r2SCAN meta-GGA predicts that Ni2Mg2La (space group No. 12) has a formation energy of -0.20 eV/atom. r2SCAN meta-GGA predicts that RhMg13 (space group No. 12) has a formation energy of -0.11 eV/atom. r2SCAN+rVV10 predicts that C32H36N8O2Tl2 (space group No. 2) has a formation energy of -0.01 eV/atom. r2SCAN+rVV10 predicts that PtBa6N (space group No. 162) has a formation energy of -0.43 eV/atom. r2SCAN meta-GGA gives GaZr2Sc (space group No. 123) a formation energy of -0.32 eV/atom. r2SCAN meta-GGA predicts that Pt6Pd6Ca (space group No. 71) has a formation energy of -0.24 eV/atom. r2SCAN meta-GGA predicts that Au9Pd4Sc11 (space group No. 65) has a formation energy of -0.86 eV/atom. r2SCAN+rVV10 predicts that BiTlLiK (space group No. 160) has a formation energy of -0.40 eV/atom. r2SCAN meta-GGA gives Tm2PmK3O6 (space group No. 12) a formation energy of -3.02 eV/atom. r2SCAN meta-GGA predicts that InNb4C2P (space group No. 187) has a formation energy of -0.71 eV/atom. r2SCAN meta-GGA predicts that Sn2Ti (space group No. 70) has a formation energy of -0.21 eV/atom. r2SCAN meta-GGA predicts that Tc2CdSrO8 (space group No. 82) has a formation energy of -1.85 eV/atom. r2SCAN meta-GGA predicts that In3IrMg3 (space group No. 194) has a formation energy of -0.24 eV/atom. r2SCAN meta-GGA predicts that Ag5AuF6 (space group C2/m) has a formation energy of -1.07 eV/atom. r2SCAN meta-GGA predicts that Pt3Sc4 (space group No. 148) has a formation energy of -1.14 eV/atom. r2SCAN+U predicts that Cu6Ba4F19 (space group No. 197) has a formation energy of -2.81 eV/atom. r2SCAN meta-GGA predicts that IrInS (space group No. 31) has a formation energy of -0.43 eV/atom. r2SCAN meta-GGA gives In3Fe2Y12 (space group No. 139) a formation energy of -0.24 eV/atom. r2SCAN meta-GGA predicts that Al3CuNb12 (space group No. 47) has a formation energy of -0.15 eV/atom. r2SCAN meta-GGA gives Ca4MgGa (space group C2/c) a formation energy of -0.18 eV/atom. r2SCAN meta-GGA gives Hf3CoSe6 (space group No. 148) a formation energy of -1.31 eV/atom. r2SCAN meta-GGA gives LaRh2IrGa4 (space group R-3m) a formation energy of -0.70 eV/atom. r2SCAN+U gives Cu2KH3Se2O10 (space group No. 12) a formation energy of -1.07 eV/atom. r2SCAN meta-GGA predicts that Zn4Y3Sr (space group No. 123) has a formation energy of -0.29 eV/atom.